Q: What does PBE0@PBE give for orthorhombic AlBN₂ [Amm2]?
A: The calculated Eg is 4.9 eV.

Task: estimate the DFT (LDA) result for orthorhombic magnesium zinc selenide (Mg₅Zn₂Se₇) [Immm].
Answer: E_form -1.0 eV per atom

Q: What does DFT-PBEsol give for orthorhombic hafnium niobium germanide (HfNbGe₄) [F222]?
A: The atomic volume is 17 A^3/atom.

Task: estimate the PBE0@PBE result for a sheet of Hf3ZrS8.
Answer: calculated Eg 2.9 eV

Q: What does DFT (LDA) give for a (001) thin film of Nb (thickness ~12 Å, Mo replacing the outermost Nb atoms) (remark: doubtful)?
A: The magnetization M is 0.0 μB per atom.

Task: estimate the HSE06@PBE result for a freestanding sheet of rhombohedral bismuth telluride (Bi₂Te₃) [R-3m] (thickness 1 layer).
Answer: CBM depth below vacuum 4.1 eV
As measured, Bi2Te3 (R-3m) has an electron affinity of 5.2 eV.

Task: estimate the PBE+D3(BJ) result for a sheet of SnPtS2Se2 [Pm] (3 layers).
Answer: nearest-neighbor distance averaged over all atoms 2.479 angstrom, thickness d from the bottommost to the topmost atom 13.71 angstrom and mean interlayer distance 5.394 angstrom

Q: What does DFT (LDA) give for the (110) surface of KF [Fm-3m] (9.4 Å film)?
A: The CBM depth below vacuum is 1.1 eV.